DFT results

| Compound | Case | Method | Remark | Energy of the transition state relative to the neutral dangling bond alone, H2 in the gas and a hole at the valence edge of Si0.5Ge0.5 [eV] | Energy of the final state relative to the neutral dangling bond alone, H2 in the gas and a hole at the valence edge of Si0.5Ge0.5 [eV] |
|---|---|---|---|---|---|
| Si dangling bond (Si₂Ge back-bonds) near the interface of HfO$_{2}$/SiO$_{2}$ with Si$_{0.5}$Ge$_{0.5}$(001) strained to the Si lattice | 0.6 Å into the Si0.5Ge0.5 from interface 4, the lower (001) face of Si0.5Ge0.5 against SiO2, total charge +1, reaction: Si-H + H on an anion → bare Si + H2 | HSE06 | one path at one site in one model; this method missed its lab check | 0.95 | 0.60 |